First-principles data

amorphous SiO2 with 4.1 OH per nm², band of the bend of OH bonded to Si (mixed with the Si-O stretch of OH bonded to Si; the 2nd highest in wavenumber of 3 such; one mode per cell) at the reacting site before the step O-H* + (O)2Hf(NEtMe)2* → (O)3Hf(NEtMe)* + HNEtMe (earlier: Hf(NEtMe)4 binds at O-H and loses NEtMe as HNEtMe, then the grafted group loses NEtMe as HNEtMe to another O-H), 1.5 nm² cell by DFT-PBEsol (remark: not checked against measurements; one small patch, and a learned potential made the glass) => IR intensity per cell from the dynamic dipole normal to the surface 4.4 km/mol